Task: estimate the a learned potential, Reuss's bound at 300 K, on a structure that the potential relaxed and DFT didn't result for CuAl$_5$S$_8$ thiospinel.
Answer: bulk modulus in the Reuss approximation at room temperature computed with a machine-learned force field 98.5 GPa

Q: What does a learned potential, Reuss's bound at 300 K, on a structure that the potential relaxed and DFT didn't give for Ba$_4$BiAsO (I4mm, no. 107)?
A: The bulk modulus in the Reuss approximation at room temperature computed with a machine-learned force field is 36.2 GPa.

Q: What does a learned potential, Reuss's bound at 300 K, on a structure that the potential relaxed and DFT didn't give for Ni$_2$Co(PO$_4$)$_2$ (P2$_1$, no. 4)?
A: The bulk modulus in the Reuss approximation at room temperature computed with a machine-learned force field is 105.4 GPa.